Compound & Symmetry & Functional & Result \\
\hline
orthorhombic Ba$_{5}$NbN$_{5}$ & Pbcm & r2SCAN meta-GGA & hole mass (along c) 2.1 m_e; hole mass (along a) 4.2 m_e; hole mass (along b) 15 m_e \\
orthorhombic FrGdCdSe$_{3}$ & Cmcm & r²SCAN+rVV10 & hole mass (along a) 0.45 m_e; hole mass (along c) 1.8 m_e; hole mass (along b) 3.8 m_e \\